Calculated properties

With r2SCAN, we obtain for OsPd8Au3Sn12 (P2/m) a density of 10.24 g/cm3, an E_hull (compound itself excluded from the hull) of 44 meV/atom, an atomisation energy per atom of 4.09 eV/atom and a Fermi-level density of states of 0.40 per eV per atom.

With HSE06, we obtain for InAsO4 (P3121) a theoretical energy band gap of 4.48 eV.

Calculations on Rb2Co3Ni6In6Sn5 (R3m) with r2SCAN+rVV10 yield an atomic volume of 20.4 Å³/atom.

Calculations on CsKNaBP2 (P4/nmm) with HSE06 with spin-orbit coupling yield an offset of the lowest direct bandgap above the fundamental bandgap (HSE06 hybrid functional with spin–orbit interaction) of 0.06 eV and a SOC-induced band gap narrowing (HSE06) of 0.02 eV.

With r2SCAN, we obtain for ScWC2 (Fd-3m) an atomic volume of 11.1 Å³/atom.

With DD-r2SCANH, we obtain for Al4Si4C7 (R-3m) a theoretical energy band gap of 1.96 eV.

With r2SCAN, we obtain for Ca5Ni6Rh6Ga7 (R-3m) a bulk modulus of 123 GPa.

Calculations on an Y2PdN(150) slab (Cmcm) with LDA yield an E_surf of 1.23 J/m2.